the aqueous cleavage of the Ge-O bond of GeH2(GeH3)-OH (a cluster model of germanium) by water (3 further explicit waters, in pure water, associative path) was studied in LC-ωPBE-D3(BJ)/SMD//B3LYP-D4 (remark: this method missed its lab check; the change with temperature is unreliable), where its log10 of the Eyring rate per bond in s⁻¹ (80 °C, in pure water) equals -3.4 and its log10 of the Eyring rate per bond in s⁻¹ (160 °C, in pure water) equals -1.8.
Within r²SCAN-D4/SMD//B3LYP-D4, the aqueous cleavage of the Si-N bond of Si(CH3)3-NHSiH3 (a cluster model of SiCN) by HF2⁻ with NH4⁺ (3 further explicit waters, etchant at 1 mol/L, its parts already together, direct path with no adduct) (remark: this method missed its lab check; the change with temperature is unreliable; ωB97M-V's Si-N barriers are far below those from measured etch rates) is found to have a log10 of the Eyring rate per bond in s⁻¹ (80 °C, 1 mol/L of preassociated etchant) of 2.2.
the aqueous cleavage of the Si-H bond of SiH2(CH3)-H (a cluster model of hydrogen-rich SiC or SiCO) by water (3 further explicit waters, in pure water, direct path with no adduct) was studied in DLPNO-CCSD(T)/CBS//B3LYP-D4 plus ωB97M-V/SMD solvation (remark: this method missed its lab check; the change with temperature is unreliable), where its log10 of the Eyring rate per bond in s⁻¹ (80 °C, in pure water) equals -11.1 and its log10 of the Eyring rate per bond in s⁻¹ (160 °C, in pure water) equals -8.1.
the aqueous-phase hydrolysis of the Si-O linkage by H3O⁺ in the Si(OH)2F-OSi(OH)3 cluster representing SiO2 (1 further explicit water, etchant at 1 mol/L, associative path) was studied in LC-ωPBE-D3(BJ)/SMD//B3LYP-D4 (remark: this method missed its lab check; the change with temperature is unreliable; with so few waters the barrier may be far off), where its log10 of the Eyring rate per bond in s⁻¹ (80 °C, 1 mol/L of etchant) equals -2.1 and its log10 of the Eyring rate per bond in s⁻¹ (160 °C, 1 mol/L of etchant) equals -1.1.
Within ωB97M-V/C-PCM//B3LYP-D4, the rupture of the Hf–N bond of HfF3-NHHf(OH)3 (a molecular model of the oxidised surface of hafnium nitride) by the HF2⁻ anion in water (3 further explicit waters, etchant at 1 mol/L, a path on which the metal first binds the new group) (remark: this method missed its lab check; the change with temperature is unreliable; the metal has fewer neighbors than in many solids, so may react far more easily than its film; the metal may hold too few waters; ωB97M-V's barriers on metals are below measured ones; forms with a further bridge, which can be much lower, were left out) is found to have a log10 of the Eyring rate per bond in s⁻¹ (80 °C, 1 mol/L of etchant) of 2.6.
the aqueous oxidation of the Ge-Si bond of Ge(OH)3-SiH3 (a cluster model of SiGe) by H2O2 with HF (3 further explicit waters, etchant at 1 mol/L, its parts already together, multistep oxidation) was studied in LC-ωPBE-D3(BJ)/SMD//B3LYP-D4 (remark: this method missed its lab check; the change with temperature is unreliable; ωB97M-V's barriers for Ge and SiGe are far above those from measured etch rates), where its log10 of the Eyring rate per bond in s⁻¹ (80 °C, 1 mol/L of preassociated etchant) equals -3.3.
aqueous H3PO4 etching of the Hf–O bond of Hf(OH)3-OTi(OH)3 (cluster model of doped/mixed HfO2) (3 further explicit waters, etchant at 1 mol/L, a path on which the metal first binds the new group) was studied in ωB97M-V/C-PCM//B3LYP-D4 (remark: this method missed its lab check; the change with temperature is unreliable; the metal has fewer neighbors than in many solids, so may react far more easily than its film; the metal may hold too few waters; ωB97M-V's barriers on metals are below measured ones; forms with a further bridge, which can be much lower, were left out), where its log10 of the Eyring rate per bond in s⁻¹ (80 °C, 1 mol/L of etchant) equals -1.1 and its log10 of the Eyring rate per bond in s⁻¹ (160 °C, 1 mol/L of etchant) equals 1.1.
the Ge-Ge bond-breaking step in germanium etching by aqueous F⁻ (cluster model Ge(GeH3)(OH)2-GeH3) (6 further explicit waters, etchant at 1 mol/L, associative path) was studied in LC-ωPBE-D3(BJ)/SMD//B3LYP-D4 (remark: this method missed its lab check; the change with temperature is unreliable; ωB97M-V's barriers for Ge and SiGe are far above those from measured etch rates), where its log10 of the Eyring rate per bond in s⁻¹ (80 °C, 1 mol/L of etchant) equals -7.0.